- AlGaAs2 (P4/mmm), (110) surface, 13.4 Å film: PET-OMat-S (machine-learned potential) E_surf 0.32 J/m²